Calculated properties

formula, space group, system, theory, result
WSiC2, P3m1, +2.25% biaxial strain in the (0001) plane, LDA (VWN), electronic DOS in a window of about ±0.2 eV centered on the Fermi energy 0.251 states/eV per atom; avg. Fermi velocity v_F 4.605 10⁵ m/s
Se₄WZr, "P3m1, trigonal", on the lattice of WPtSe4, vdW-DF-C09, electronic DOS in a window of about ±0.2 eV centered on the Fermi energy 0.343 states/eV per atom